Crystal & Symmetry & Case & Method & Result \\
\hline
strontium scandate & Fd-3m & electrons as charge carriers & HSE06 + spin-orbit coupling & max. power factor/τ (T = 300 K) 7.5 ×10¹⁰ W/(m K² s); max. power factor/τ (T = 600 K) 22 ×10¹⁰ W/(m K² s); max. power factor/τ (T = 900 K) 40 ×10¹⁰ W/(m K² s) \\
aluminium nitride & - & electrons as charge carriers & HSE06 + spin-orbit coupling & maximum PF/τ at 900 K with a Seebeck coefficient of at least 100 μV/K in magnitude 12 ×10¹⁰ W/(m K² s) \\
AuBaLaSSe$_2$ & Cmcm & holes & r²SCAN + spin-orbit coupling & maximum PF/τ at 300 K with a Seebeck coefficient of at least 100 μV/K in magnitude 3.7 ×10¹⁰ W/(m K² s) \\
delafossite CuAlO2 & R-3m & holes & HSE06 + spin-orbit coupling & max. power factor/τ (T = 300 K) 55 ×10¹⁰ W/(m K² s); max. power factor/τ (T = 600 K) 95 ×10¹⁰ W/(m K² s); max. power factor/τ (T = 900 K) 110 ×10¹⁰ W/(m K² s) \\